Calculated properties

Task: estimate the DFT-r2SCAN result for amorphous Ga2O3 on GaN (remark: a learned potential made the glass).
Answer: ρ (insulator) 4.99 g/cm³ and high-frequency dielectric constant of the insulator 3.40

Task: estimate the r²SCAN+rVV10 with HSE06 band edges result for monoclinic HgCdO2(11-1) on top of olivine-type Ca2GeO4(100).
Answer: valence band step from Ca2GeO4 to HgCdO2 0.946 eV and conduction band step from Ca2GeO4 to HgCdO2 -2.66 eV

Q: What does DFT-r2SCAN give for ScTi3V4W4B8C4 (Pmm2)?
A: The adhesion energy per unit area on MgO(001) from r2SCAN DFT is 2.15 J/m².

Q: What does DFT-r2SCAN give for the interface between NiSi and InAs(110)?
A: The interface energy E_int is 1.18 J/m².

Task: estimate the DFT-r2SCAN result for MnFe4CoRh2 (P4/mmm).
Answer: bulk modulus K 190 GPa

Task: estimate the r²SCAN+rVV10 result for TiSi2(001) (Fddd) deposited on cubic BaSnO3(100), fit 3.
Answer: shortest film–substrate distance 1.71 Å and interface dipole potential step ΔV 0.101 eV

Q: What does r²SCAN+rVV10 with HSE06 band edges give for the ML Sb2Te3/NbS2 interface (remark: this method failed a lab check: a barrier's change between two contacts, against spectra)?
A: The Ec − EF at the interface is 0.572 eV and the EF − Ev at the interface is 0.162 eV.

Task: estimate the r²SCAN+rVV10 result for fcc Rh(100) deposited on cubic BaO(100) (remark: this method failed a lab check: work of separation).
Answer: work of separation 1.36 J/m²

Q: What does DFT-HSE06 give for silica (Pna21)?
A: The calculated bandgap is 7.62 eV.
Experimentally, SiO2 (phase not stated) has a band gap of 9.0 eV (indirect).

Task: estimate the r²SCAN+rVV10 result for cubic GaAs(110) deposited on orthorhombic LaGaO3(100).
Answer: work of separation 1.42 J/m², shortest film–substrate distance 1.97 Å and interface dipole potential step ΔV 1.54 eV

Q: What does r²SCAN+rVV10 with HSE06 band edges give for tetragonal BiOI(001) on top of tetragonal SnO(001)?
A: The valence band step from SnO to BiOI is -2.54 eV and the conduction band step from SnO to BiOI is -0.767 eV.

Q: What does r²SCAN+rVV10 give for cubic AlP(110) deposited on orthorhombic NdGaO3(100)?
A: The work of separation is 2.08 J/m², the shortest film–substrate distance is 1.83 Å and the interface dipole potential step ΔV is 1.76 eV.

Task: estimate the r²SCAN+rVV10 result for cubic TiN(100) deposited on olivine-type BeAl2O4(010) (remark: this method failed a lab check: work of separation).
Answer: work of separation 1.47 J/m²

Q: What does r²SCAN+rVV10 give for body-centered tetragonal In(101) deposited on rhombohedral B6As(10-11) (remark: this method failed a lab check: work of separation)?
A: The work of separation is 1.86 J/m².

Q: What does r²SCAN+rVV10 give for Pnna SnWO4(010) on P63/mmc Al5C3N(0001)?
A: The work of separation is 0.277 J/m², the shortest film–substrate distance is 2.97 Å and the interface dipole potential step ΔV is 0.0720 eV.

Task: estimate the a learned potential, on a structure that the potential relaxed and DFT didn't result for Mo8ZnAl (P4/nmm).
Answer: equilibrium volume V0 from ML force field relaxation only (no DFT relaxation) 15.27 Å3/atom, E_f (MLIP energy and geometry, not DFT-relaxed) 0.096 eV atom⁻¹ and machine-learned force field energy above the hull of competing phases (MLFF-optimised geometry, not optimised by DFT) 192 meV atom⁻¹